Computed values

Formula; Case; Theory; Remark; M–O chain-axis lattice parameter [angstrom]; Lattice parameter along the halogen-bridged axis [angstrom]; Thickness from atomic positions (z_max − z_min) [angstrom]; Metal dimerization, long minus short metal-metal distance across the halogen bridges [angstrom]; in-plane component of the 2D polarization [pC/m]; Cation effective charge over the full polar displacement [e]
NbOI2-type phase of monolayer NbOI2; at +4% strain along the metal-oxygen chain axis with the other axis held, relaxed from a polar start; DFT-PBEsol; not checked against measurements; 4.014; 7.466; 4.53; 1.229; 197; 8.7